Q: What does DFT-HSE06 give for interstitial carbon near the interfaces of SiO₂ with the two polar faces of 4H-SiC (model 3) (0.9 Å into the amorphous SiO2 from interface 1, the Si face, (0001), of 4H-SiC against SiO2, bonded to 1 C + 1 H at charge +2, bonded to 1 C + 1 H + 1 Si at charge -2) (remark: one site in one model; the defect moves or rebonds away from this site; this method missed its lab check)?
A: The C1̄3 Fermi contact hyperfine constant A_iso of the most spin-polarized atom, charge state +1 is 269.8 MHz.